Computed values

At the r2SCAN+rVV10 level, initially bare NiSi(010), in the setting Pnma, whose b is the shortest axis, after adsorbing 7.1 I per nm² (1.13 nm² cell) (remark: a rebuilt layer, which a real surface needn't reach; the starting surface has a lower form) shows a ⟨q_Bader⟩, added I, CN_Si = 1 of -0.51 e and a mean length of the I-Si bonds formed by added I with Si coordination number 1 of 2.461 Å. According to LDA, Mg-doped monoclinic Hf0.5Zr0.5O2 (P21/c) with Mg on 3.12% of cation sites and charge-compensating vacancies on 1.56% of O sites (clamped to the polar phase's (111) plane at +2% biaxial strain, in its own lowest orientation, one quasi-random Zr16Hf15MgO63 cell) (remark: not checked against measurements) has a tr(ε^S)/3 (static, relative) of 19.3, a zero-frequency out-of-plane permittivity, strain-clamped, with long axis roughly 55° and twofold axis roughly 55° from the film normal and the normal in the obtuse monoclinic angle of 20.2, a mean optical dielectric constant of 5.23, a minimum principal static dielectric constant (clamped, constant strain) of 16.5, an intermediate principal value of the clamped static dielectric tensor of 20.3 and a maximum principal static dielectric constant, strain-clamped of 21.2. According to r²SCAN, a Zn atom (bonded to 4 O; to 5 O without the defect; 2.10 Å from the defect) at an O vacancy (charge 0; the missing O was bonded to 2 In and 2 Zn; nearest metals Zn at 2.1 Å, In at 2.3 Å, Zn at 2.3 Å, In at 2.5 Å and Zn at 2.9 Å) in amorphous multicomponent oxide with In, Ga and Zn cations in a mole ratio of 5:1:6 (remark: not checked against measurements; a learned potential made the glass; it may ionize in a larger cell; with the core hole its sign may differ) has a ΔEB(Zn 1s, initial state) with respect to the pristine-film Zn average of 0.63 eV and a ΔEB(Zn 1s, initial state) with respect to the same site in the defect-free cell of 0.83 eV. At the HSE level, V_O with NH added, near the amorphous HfO2/amorphous InGa3Zn2O8 interface (0.7 Å into the amorphous InGa3Zn2O8 from interface 1) (remark: one site in one model; a nearby site is lower; a lower state of another sort isn't counted; a lower structure may be missing; the passivant doesn't stay bonded at the defect; includes a wider rearrangement of the stack; not checked against measurements) shows a reaction energy of passivation referenced to N2 and H2 molecules (exothermic < 0), Fermi level at amorphous InGa3Zn2O8 mid-gap of -0.32 eV and an energy of the passivation reaction with NH3 that releases H2 (negative = exothermic), EF at midgap of amorphous InGa3Zn2O8 of 0.79 eV. According to CCSD(T)//ωB97X-D3(BJ), the gas-phase dissociative electron attachment e⁻ + SbMe2(NHMe) → SbMe(NHMe) + CH3⁻ (remark: not checked against measurements) has a thermodynamic threshold energy at 0 K of 2.41 eV. At the RPBE at r2SCAN's lattice level, Si on Hf's site next to interstitial H in monoclinic HfO2 in P21/c (charge +1, C1 symmetry, local vibrational mode: the 3rd highest of 6, mainly a stretch of O-Si) (remark: its lab check passed, but had no case like this) shows a harm. freq. of 918 cm-1. According to r²SCAN, an O atom (bonded to 4 In; 2.37 Å from the defect) at an O vacancy holding two H (charge +2; as one H on metal and a hydroxyl; the missing O was bonded to 2 In and 2 Ga; nearest metals Ga at 2.0 Å, In at 2.2 Å, Ga at 2.2 Å, In at 2.7 Å and Ga at 3.4 Å) in amorphous In-Ga-O with In:Ga = 3:1 (remark: not checked against measurements; a learned potential made the glass; without the cell's charged background, about 0.2 eV higher per unit of positive charge; with the core hole its sign may differ) has a ΔEB(O 1s, initial state) with respect to the pristine-film O average of 0.09 eV and a ΔEB(O 1s, initial state) with respect to the same site in the defect-free cell of 0.15 eV. According to r²SCAN, the Ti_Mo + O_i defect complex in Mo in Im-3m (108-site supercell, 1.94 Å apart, sharing 2 host neighbours, O beside 3 Mo) (remark: not checked against measurements) has a binding energy Eb (positive values indicate an attractive interaction) of 0.648 eV. At the RPBE at r2SCAN's lattice level, Ti on Si's site next to interstitial H in β-Si3N4 in P63/m (charge 0, Cs symmetry, local vibrational mode: the 2nd highest of 3, a bend or wag of H across its bond to N) (remark: may lie within the host's longitudinal optical band) shows a harm. freq. of 1118 cm-1. According to r²SCAN, an O atom (bonded to 1 Ga and 3 Zn; 2.54 Å from the defect) at an O vacancy (charge +2; the missing O was bonded to 2 In and 1 Zn; nearest metals Zn at 2.0 Å, In at 2.1 Å, In at 2.3 Å, Zn at 2.7 Å and Zn at 3.1 Å) in am-InGaZnO4 (remark: such values missed their lab check; a learned potential made the glass) has a C_Q(¹⁷O) of -1.91 MHz and an EFG tensor asymmetry of 0.70. At the r²SCAN level, Si in Fd-3m (under a constant hydrostatic pressure of 4 GPa, in tension along [111], other stresses relaxed, stress and strain counted from the hydrostatic state) shows a minimum Si–Si distance at maximum stress among atoms that are neighbors in the unstrained crystal of 2.35 Å and a max. Si-Si interatomic distance at max. stress (zero-strain neighbor list) of 2.75 Å. At the rev-vdW-DF2 level, one zinc atom incorporated on the niobium sublattice of NbSi2 at 3.3 Å below the silicon-terminated (10-12) face (remark: this method missed its lab check on pure metals) shows an E_sub (Zn replacing Nb, solid Zn and Nb as references) of 3.13 eV and an E_seg (vs. equivalent site 4.1 Å deep, negative when this site is preferred) of -0.48 eV.